crystal  symmetry  system  method  remark  substitutional energy [eV]
InP  -  S-on-P substitution (SP), sublattice concentration 1/16  PBE  -  0.19
ordered WS1.5Se0.5  P3m1, #156  P-on-Se substitution (PSe), sublattice concentration 1/4  LDA  doubtful: it includes the strain energy of another functional's geometry  1.24
Ge3N4  I-43d, #220  S-on-N substitution (SN), sublattice concentration 1/16  PBE  doubtful: it includes the strain energy of another functional's geometry  2.51
HfZr2TiO8  P2, #3  S-on-O substitution (SO) (site 2 of 4), sublattice concentration 1/32  r2SCAN  doubtful  4.45
chalcopyrite CuAlS2  I-42d, #122  Si-on-Al substitution (SiAl), sublattice concentration 1/8  PET-OMat-S (machine-learned potential)  -  2.43
InGaTe2  -  Pb substituting for Ga in a sheet, 1 in 9  MACE-MPA-0 (machine-learned potential)  -  0.78
Cu  -  substitutional Zn atom (ZnCu), sublattice concentration 1/27  PET-MAD-S 1.6 (machine-learned potential)  -  -0.37
Ag5HgSn2  Pm  Cd substituting for Sn (site 1 of 2), 1 in 8  PET-MAD-S 1.6 (machine-learned potential)  -  -0.39
Mg2Zn3O5  Cm  Fe substituting for Zn (site 2 of 3), 1 in 9  SCAN  doubtful: it includes the strain energy of another functional's geometry  0.97
ScAl5N6  Cm, #8  C-on-N substitution (CN) (site 5 of 6), sublattice concentration 1/18  PBEsol  -  4.67
ReRu3  P63/mmc, #194  Mo-on-Re substitution (MoRe), sublattice concentration 1/6  PBE  -  0.05
Si4GeC3  P-43m, #215  Sn-on-Si substitution (SnSi), sublattice concentration 1/16  optB88-vdW  doubtful: it includes the strain energy of another functional's geometry  1.79
ordered Ga0.5Al0.5P  R3m, #160  As-on-P substitution (AsP) (next to 3 Al and 1 P), sublattice concentration 1/14  PBEsol  doubtful: it includes the strain energy of another functional's geometry  0.36
HfZrTiN3  P3m1  Sn substituting for Ti, under +3% of biaxial strain in the (0001) plane, 1 in 4  PBEsol  -  6.04
beta-Si3N4  P63/m  Bi substituting for Si, 1 in 12  PBE+D3  doubtful: it includes the strain energy of another functional's geometry  8.04
Hf2NbN3  P-3m1, #164  Sb-on-Nb substitution (SbNb), sublattice concentration 1/4  PBE  -  5.84